Simulation summary

Within DFT-PBEsol, AuLa5S8 (I-4) is found to have a density ρ of 6.037 g cm⁻³, a mean NN distance of 2.812 angstrom, an a-axis length of 8.506 angstrom, a unit-cell edge length c of 8.727 angstrom and a ⟨dNN⟩ (Au site, 4-fold coordination) of 2.753 angstrom.

Within DFT-r2SCAN, Ta8V3CrIr4 (Pm-3m) is found to have a density ρ of 16.03 g cm⁻³, a mean NN distance of 2.728 angstrom, an a-axis length of 6.306 angstrom and a ⟨dNN⟩ (Ta site, 8-fold coordination) of 2.731 angstrom.

Within DFT-r2SCAN, MgSr2BN3 (P4/mmm) is found to have a density ρ of 3.766 g cm⁻³, a mean NN distance of 2.001 angstrom, an a-axis length of 3.497 angstrom, a unit-cell edge length c of 9.102 angstrom and a ⟨dNN⟩ (Mg site, 6-fold coordination) of 2.719 angstrom.

Within DFT-PBEsol, PtUSb (P63/mmc) (remark: doubtful: this method may have relaxed the cell to another structure than the given one) is found to have a density ρ of 15.49 g cm⁻³, a mean NN distance of 2.808 angstrom, an a-axis length of 4.945 angstrom, a unit-cell edge length c of 5.616 angstrom and a ⟨dNN⟩ (Pt site, 11-fold coordination) of 3.025 angstrom.

Al5InAsSb5 (P3m1) was studied in DFT-r2SCAN, where its density ρ equals 4.410 g cm⁻³, its mean NN distance equals 2.637 angstrom, its a-axis length equals 4.356 angstrom, its unit-cell edge length c equals 21.39 angstrom and its ⟨dNN⟩ (As site, 4-fold coordination) equals 2.574 angstrom.

Within DFT-r2SCAN, CoHf6Te2 (P-62m) is found to have a density ρ of 12.58 g cm⁻³, a mean NN distance of 2.773 angstrom, an a-axis length of 7.683 angstrom, a unit-cell edge length c of 3.576 angstrom and a ⟨dNN⟩ (Te site, 9-fold coordination) of 2.966 angstrom.

Within DFT-HSE06, Mg2CuScS4 (Pmm2) is found to have a density ρ of 2.674 g cm⁻³ and a mean NN distance of 2.385 angstrom.

CuNi2NbTi (Ama2) was studied in DFT-r2SCAN, where its density ρ equals 7.821 g cm⁻³, its mean NN distance equals 2.446 angstrom, its a-axis length equals 6.155 angstrom, its length of lattice vector b equals 9.421 angstrom, its unit-cell edge length c equals 9.423 angstrom and its average first-shell bond length around the Ni site equals 2.589 angstrom.

CoIrY2 (P4/mmm) was studied in DFT-PBEsol, where its density ρ equals 9.484 g cm⁻³, its mean NN distance equals 2.900 angstrom, its a-axis length equals 4.746 angstrom, its unit-cell edge length c equals 3.334 angstrom and its ⟨dNN⟩ (Y site, 8-fold coordination) equals 2.900 angstrom.

TiMnAgSe4 (Imma) was studied in DFT-PBEsol, where its density ρ equals 5.829 g cm⁻³, its mean NN distance equals 2.521 angstrom, its a-axis length equals 7.364 angstrom, its length of lattice vector b equals 7.615 angstrom, its unit-cell edge length c equals 10.70 angstrom and its ⟨dNN⟩ (Se site, 4-fold coordination) equals 2.533 angstrom.

Within DFT-PBEsol, Ag3Ti5 (P4/mmm) is found to have a density ρ of 7.055 g cm⁻³, a mean NN distance of 2.815 angstrom, an a-axis length of 2.872 angstrom, a unit-cell edge length c of 16.06 angstrom and a ⟨dNN⟩ (Ag site, 12-fold coordination) of 2.882 angstrom.

Within DFT-r2SCAN, Ni2Rh4WTa (P1) is found to have a density ρ of 13.72 g cm⁻³, a mean NN distance of 2.614 angstrom, an a-axis length of 6.886 angstrom, a length of lattice vector b of 6.887 angstrom and a unit-cell edge length c of 6.904 angstrom.

Within DFT-r2SCAN, ScMnTiSi2 (C2/m) is found to have a density ρ of 4.439 g cm⁻³, a mean NN distance of 2.429 angstrom, an a-axis length of 9.590 angstrom, a length of lattice vector b of 3.912 angstrom, a unit-cell edge length c of 9.298 angstrom and a cell angle beta (conventional cell) of 119.0 °.

PtIn4 (Im-3m) was studied in DFT-r2SCAN, where its density ρ equals 8.654 g cm⁻³, its mean NN distance equals 2.732 angstrom, its a-axis length equals 6.309 angstrom and its ⟨dNN⟩ (Pt site, 8-fold coordination) equals 2.732 angstrom.

CdPb3Se4 (I4/mmm) (ordered I4mm structure) was studied in DFT-r2SCAN, where its density ρ equals 7.799 g cm⁻³, its mean NN distance equals 2.954 angstrom, its a-axis length equals 6.092 angstrom and its unit-cell edge length c equals 24.09 angstrom.

UNCl (uranium nitride chloride) (P4/nmm) was studied in rVV10, where its density ρ equals 8.706 g cm⁻³, its mean NN distance equals 2.571 angstrom, its a-axis length equals 3.914 angstrom, its unit-cell edge length c equals 7.160 angstrom and its ⟨dNN⟩ (Cl site, 4-fold coordination) equals 3.152 angstrom. When it is measured, a = 3.979, c = 6.811 Å (PbFCl type).

BaSb (C2/m) was studied in DFT-r2SCAN, where its density ρ equals 5.334 g cm⁻³, its mean NN distance equals 3.196 angstrom, its a-axis length equals 12.63 angstrom, its length of lattice vector b equals 4.878 angstrom, its unit-cell edge length c equals 5.323 angstrom and its cell angle beta (conventional cell) equals 100.3 °.

AlPtRu (Cmcm) was studied in DFT-PBEsol, where its density ρ equals 12.74 g cm⁻³, its mean NN distance equals 2.629 angstrom, its a-axis length equals 3.674 angstrom, its length of lattice vector b equals 11.81 angstrom, its unit-cell edge length c equals 3.881 angstrom and its ⟨dNN⟩ (Pt site, 14-fold coordination) equals 2.855 angstrom.

KCaTa2O6 (Fm-3m) was studied in DFT-r2SCAN, where its density ρ equals 6.988 g cm⁻³, its mean NN distance equals 2.164 angstrom, its a-axis length equals 7.992 angstrom and its ⟨dNN⟩ (Ca site, 12-fold coordination) equals 2.826 angstrom.

GaFe8Ge2 (Immm) was studied in DFT-r2SCAN, where its density ρ equals 7.786 g cm⁻³, its mean NN distance equals 2.501 angstrom, its a-axis length equals 3.730 angstrom, its length of lattice vector b equals 7.099 angstrom, its unit-cell edge length c equals 10.66 angstrom and its average first-shell bond length around the Fe site equals 2.621 angstrom.

ordered Cd0.25Mg0.75O (R-3m) was studied in DFT-r2SCAN, where its density ρ equals 5.067 g cm⁻³, its mean NN distance equals 2.141 angstrom, its a-axis length equals 3.049 angstrom, its unit-cell edge length c equals 30.45 angstrom and its ⟨dNN⟩ (Mg site, 6-fold coordination) equals 2.121 angstrom.

Within DFT-r2SCAN, MgHfO3 (magnesium hafnate) (P4mm) is found to have a density ρ of 6.157 g cm⁻³, a mean NN distance of 2.007 angstrom, an a-axis length of 3.962 angstrom, a unit-cell edge length c of 4.309 angstrom and a ⟨dNN⟩ (Hf site, 5-fold coordination) of 2.015 angstrom.

Within HSE06+D3, PS2 (C2/m) is found to have a density ρ of 2.744 g cm⁻³, a mean NN distance of 2.064 angstrom, an a-axis length of 12.91 angstrom, a length of lattice vector b of 3.498 angstrom, a unit-cell edge length c of 5.404 angstrom and a cell angle beta (conventional cell) of 109.5 °.

MgCu2TiTe4 (Amm2) was studied in DFT-r2SCAN, where its density ρ equals 5.111 g cm⁻³ and its mean NN distance equals 2.596 angstrom.

Within r2SCAN+D3(BJ), WO2 (R3m) is found to have a density ρ of 10.45 g cm⁻³, a mean NN distance of 2.041 angstrom, an a-axis length of 2.821 angstrom and a ⟨dNN⟩ (W site, 6-fold coordination) of 2.041 angstrom. When WO2 (monoclinic, P21/c) is measured, the density is 10.82 g/cm³ (X-ray density).

Within DFT-r2SCAN, Nb2CoCa3O9 (P-3m1) is found to have a density ρ of 4.587 g cm⁻³, a mean NN distance of 2.110 angstrom, an a-axis length of 5.577 angstrom, a unit-cell edge length c of 6.840 angstrom and a ⟨dNN⟩ (Co site, 6-fold coordination) of 1.986 angstrom.

BiInO3 (Pcca) was studied in DFT-HSE06, where its density ρ equals 7.790 g cm⁻³, its mean NN distance equals 2.088 angstrom, its a-axis length equals 5.545 angstrom, its length of lattice vector b equals 5.440 angstrom, its unit-cell edge length c equals 10.51 angstrom and its ⟨dNN⟩ (In site, 4-fold coordination) equals 2.067 angstrom.

GaNiMg2O6 (R3) was studied in DFT-r2SCAN, where its density ρ equals 4.751 g cm⁻³, its mean NN distance equals 1.906 angstrom, its a-axis length equals 5.019 angstrom, its unit-cell edge length c equals 13.12 angstrom and its ⟨dNN⟩ (Ni site, 6-fold coordination) equals 1.882 angstrom.

Within rev-vdW-DF2, TiW3S8 (P-6m2) is found to have a density ρ of 6.519 g cm⁻³, a mean NN distance of 2.418 angstrom, an a-axis length of 3.202 angstrom, a unit-cell edge length c of 24.55 angstrom and a ⟨dNN⟩ (Ti site, 6-fold coordination) of 2.405 angstrom.

CuH (P63mc) was studied in DFT-PBEsol, where its density ρ equals 6.878 g cm⁻³, its mean NN distance equals 1.717 angstrom, its a-axis length equals 2.828 angstrom, its unit-cell edge length c equals 4.500 angstrom and its ⟨dNN⟩ (Cu site, 4-fold coordination) equals 1.718 angstrom. Experimentally, it has a density of 6.38 g/cm³ (wurtzite (B4)) and a = 2.893, c = 4.614 Å (wurtzite).

Pb3Hg2S2Te3 (Cm) was studied in DFT-PBEsol, where its density ρ equals 8.546 g cm⁻³, its mean NN distance equals 2.834 angstrom, its a-axis length equals 15.02 angstrom, its length of lattice vector b equals 4.314 angstrom, its unit-cell edge length c equals 10.33 angstrom and its cell angle beta (conventional cell) equals 121.5 °.

Within DFT-r2SCAN, TiPd2CoSi4 (Pm) is found to have a density ρ of 6.449 g cm⁻³, a mean NN distance of 2.352 angstrom, an a-axis length of 5.518 angstrom, a length of lattice vector b of 3.657 angstrom, a unit-cell edge length c of 5.607 angstrom and a cell angle beta (conventional cell) of 100.6 °.